Calculated properties

Crystal; Symmetry; Case; Theory; Remark; Surface energy γ [J m-2]; experimental value
CsCl-type AgMg(110) surface; -; 11.6 Å thin film; PBEsol+D3; doubtful: it includes the strain energy of another functional's geometry; 1.39; -
ZrPtSi; Pnma; (001) surface, 18.8 Å film; DFT-PBEsol; -; 2.61; -
WPtPd; Imm2; (100) surface, 6.9 Å film; EAM (force field); -; 2.31; -
zincblende aluminum antimonide(110) surface; -; 13.1 Å thin film; revPBE+D3; doubtful: it includes the strain energy of another functional's geometry; 0.74; -
Co2Mn(0001) surface; P-3m1; 11.9 Å thin film; DFT-PBE; doubtful: it includes the strain energy of another functional's geometry; 2.19; -
LiSbSe2(010) surface; P21/m; 8.6 Å thin film; PET-OMat-S+D3(BJ) (machine-learned potential); doubtful; 0.45; -
Al5Ni(100) surface; C2/m; 6.7 Å thin film; DFT-PBEsol; -; 0.98; -
Na3Cl2Br(110) surface; I4/mmm; 8.6 Å thin film; DFT (LDA); doubtful: it includes the strain energy of another functional's geometry; 0.26; -
iridarsenite (iridium diarsenide); -; (010) face, 6.1 Å thin film; DFT-PBEsol; -; 1.48; -
praseodymium (Pr); Fm-3m; (111) face, 5.2 Å thin film; CHGNet 0.3.0 (machine-learned potential); -; 0.47; -
ordered PbS0.8Te0.2(010) surface; C2/m; 6.5 Å thin film; DFT-PBE; -; 0.46; -
AlGaInAs3(11-20) surface; P3m1; 6.2 Å thin film; PET-OMat-S (machine-learned potential); -; 0.56; -
WTiN(11-20) surface; P3m1; 7.5 Å thin film; DFT-PBEsol; -; 3.03; -
TiGeSi; Fdd2; (100) surface, 3.7 Å film; DFT-PBE; doubtful: it includes the strain energy of another functional's geometry; 1.58; -
β-TaNO(010) surface; -; 7.6 Å thin film; MACE-MPA-0+D3(BJ) (machine-learned potential); -; 3.12; -
distrontium cuprate (Sr2CuO3); Immm; (001) face, 6.3 Å thin film; PBEsol+D3(BJ); doubtful: it includes the strain energy of another functional's geometry; 1.03; -
HgPdMgLi(110) surface; F-43m; 9.2 Å thin film; DFT-PBEsol; doubtful: it includes the strain energy of another functional's geometry; 1.00; -
ZnTe; F-43m; (110) surface, 17.5 Å film; DFT-PBE; -; 0.24; surface energy = 0.56 J/m² ((110) face, fracture energy, fracture experiments)
ordered Ta0.5Nb0.5P(010) surface; Cm; 8.4 Å thin film; r2SCAN+rVV10; doubtful: it includes the strain energy of another functional's geometry; 3.12; -
β-YDS(110) surface; -; 16.1 Å thin film; SevenNet-l3i5 (machine-learned potential); -; 0.95; -
MoHfN2(11-20) surface; P-6m2; 7.3 Å thin film; DFT-PBEsol; -; 2.44; -
PbMg(100) surface; Pmma; 10.7 Å thin film; DFT (LDA); doubtful: it includes the strain energy of another functional's geometry; 0.54; -
ordered Cd0.5Hg0.5Te(11-20) surface; P3m1; 9.2 Å thin film; DFT-r2SCAN; doubtful: it includes the strain energy of another functional's geometry; 0.17; -
delafossite silver aluminum oxide(11-20) surface; R-3m; 7.2 Å thin film; DFT-PBEsol; -; 1.40; -